DFT results

- Mo in Im-3m, solute Cu on the (110) surface, unreconstructed, with the step along [1-11], on the vicinal (5 4 -1) surface with terraces 11.5 Å wide, one Cu per 8.1 Å of step, with Cu as an adatom on the terrace: GGA-PBEsol height above the unrelaxed terrace 1.80 Å, shortest Cu-Mo distance 2.50 Å
- (0001) face of beta-Si₃N₄ bearing 6.0 NH₂ and 6.0 NH species per square nanometre, Cl atom (bonded to Si; accepting an H bond from N; one of 2 alike) of intact adsorbed SiCl4, 0.67 nm⁻² coverage: r2SCAN on r2SCAN+rVV10 geometries Bader charge of Cl (ground state) -0.75 e, Bader charge of Cl (with the core hole, counting its charge) 0.00 e, adsorbate's gain of Bader electrons with the core hole (which overstates the charge transfer) 0.13, range of the initial-state Cl 2p3/2 shifts over the like atoms (highest less lowest) 0.09 eV
- tetragonal pentamolybdenum trisilicide in I4/mcm, no. 140: r2SCAN + Boltzmann transport (remark: this method missed its lab check; the mean free path is too short for Boltzmann transport to be reliable) phonon-limited resistivity at 373 K (along a) 51.9 μΩ cm, phonon-limited resistivity at 373 K (along c) 62.1 μΩ cm, phonon-limited resistivity at 373 K (averaged over directions) 54.9 μΩ cm
- aqueous GeHF₂-SiH₃ + F⁻ reaction (Ge–Si cleavage, SiGe cluster model), with 3 extra explicit water molecules and 1 M etchant, via an associative route: LC-ωPBE-D3(BJ)/SMD//B3LYP-D4 (remark: this method missed its lab check; no saddle was found, so a constrained structure stands in for it; in ωB97M-V/SMD it lies below a neighboring minimum, so is no barrier from that side) Gibbs energy of the first transition state relative to the separated reactants (Ge-F forms, 25 °C) 36.9 kJ/mol
- dissociative electron ionisation of an isolated ZrCl₂I molecule into ZrCl₂⁺, atomic iodine and 2 outgoing electrons: ωB97M-V//ωB97X-D3(BJ) (remark: not checked against measurements) thermochemical threshold energy at 0 K 10.89 eV
- W(110) surface with adsorbed single W atoms, cell cross-section 1.14 nm^2: optB88-vdW//rev-vdW-DF2 (remark: not checked against measurements; lies above a mixture of thinner and denser layers in rev-vdW-DF2) mean formation energy per adsorbate (3.5 per nm², against W(s)) 0.86 eV, mean formation energy per adsorbate (5.3 per nm², against W(s)) 0.77 eV, mean formation energy per adsorbate (7.0 per nm², against W(s)) 0.53 eV, mean formation energy per adsorbate (8.8 per nm², against W(s)) 0.48 eV, mean formation energy per adsorbate (10.5 per nm², against W(s)) 0.32 eV, mean formation energy per adsorbate (12.3 per nm², against W(s)) 0.20 eV
- diamond cubic silicon, Sn_Si–Zn_Si complex, charge -2, atom: Sn with 1 Zn at 2.52 Å and 3 Si at 2.54 Å, part of the defect: PBEsol ΔSCF on r2SCAN geometries (remark: such values missed their lab check, which had only other elements; one k-point can split like atoms by about 0.3 eV) core-level Sn 3d binding-energy shift (relative to Sn on Si's site at charge 0) -1.08 eV
- Mo₃Al in Pm3̄n, no. 223, Ru_Al: RPBE (remark: not checked against measurements) formation energy relative to that of Ru's most stable site (extreme Mo-rich limit, where a native defect costs no energy) 0.00 eV, formation energy relative to that of Ru's most stable site (extreme Al-rich limit, where a native defect costs no energy) 2.22 eV, formation energy relative to that of Ru's most stable site (chemical potentials midway between their two extremes) 0.96 eV
- ruthenium metal in P6₃/mmc, no. 194, Se replacing Ru at the I1 fault, (0001) plane,: RPBE on r2SCAN geometries (remark: not checked against measurements; the reference site may not be converged) segregation energy (on the site nearest the fault plane, negative if bound) -0.446 eV
- a-InGaZnO₄ model prepared by cooling at 3 K/ps, O atom (bonded to 1 In, 1 Ga and 1 Zn; 2.99 Å from the defect) at an O vacancy holding one H (charge +1; as H on metal; the missing O was bonded to 2 In and 1 Ga; nearest metals Ga at 1.8 Å, In at 2.0 Å, In at 2.4 Å, Zn at 3.2 Å and Zn at 3.3 Å): HSE06 on r2SCAN geometries (remark: such values missed their lab check; a learned potential made the glass) quadrupole coupling C_Q of ¹⁷O 6.11 MHz
- 4H-SiC(0001), with one H on each top Si atom, after replacing 9.2 H per nm² by F, 0.98 nm^2 surface supercell: r2SCAN+rVV10 (remark: a rebuilt layer, which a real surface needn't reach; from a provisional projection; on the hexagonally stacked one of this polytype's two terraces) mean F-Si ICOHP (added F bonded to 1 Si) -8.94 eV, mean F-Si bond order ICOBI (added F bonded to 1 Si) 0.68
- [Cu(H₂O)₆]²⁺ + C₇H₃NO₄²⁻ = [Cu(C₇H₃NO₄)(H₂O)₂] + 4 H₂O (aqueous), ligand, in any protonation state: dipicolinate: ωB97M-V/C-PCM//B3LYP-D4 with no outer waters (remark: the same calculation in ωB97M-V/SMD missed its lab check) log10 of the binding constant at 25 °C 32.6
- reaction Si2H6* + Br* → SiH3SiH2* + HBr* on Si-terminated C54-TiSi2(111) precovered with 8.8 Br per nm², cell cross-section 1.36 nm^2: harmonic transition-state theory on optB88-vdW//rev-vdW-DF2 (remark: the same calculation in rev-vdW-DF2 missed its lab check on clean surfaces' barriers; the surface itself rearranges; the layer has a lower arrangement that the search missed; the barrier may be too high, as the path starts above the reactants' lowest state; the layer rearranges into a lower form than its reference; the search may have missed a lower arrangement of the layer; may include a further rebuilding of the surface; the layer is metastable) log10 of the forward rate constant in s⁻¹ (200 °C, per site at unit coverages) -11.8, log10 of the forward rate constant in s⁻¹ (300 °C, per site at unit coverages) -7.8, log10 of the forward rate constant in s⁻¹ (400 °C, per site at unit coverages) -5.0
- O⁻ + RhH⁺ ion-pair channel of gas-phase Rh(O)H under electron impact: ωB97M-V//ωB97X-D3(BJ) (remark: not checked against measurements; unsure, as CCSD(T) disagrees) thermochemical threshold energy at 0 K 10.31 eV
- splitting of surface-bound C₂H₆ into 2 surface-bound CH₃ fragments on silicon-terminated NiSi₂(111): RPBE//rev-vdW-DF2 energy of the transition state relative to the gas-phase reactant 2.32 eV
- polar orthorhombic (Pca21) Hf0.5Zr0.5O2 with Y on 12.5% of the cation sites, Ce on 6.25% of the cation sites and compensating vacancies on 3.12% of the O sites, stress-free, one quasi-random Hf13Zr13Y4Ce2O62 cell: r2SCAN+rVV10 (remark: not checked against measurements; the polar phase is strongly distorted; a more distorted form of the stress-free polar phase is lower) mean optical permittivity 4.87